First-principles data

Zr2FeIr2CoGa2 (No. 115) / MACE-MPA-0 (machine-learned potential) / volume per atom: 15.2 Å3/atom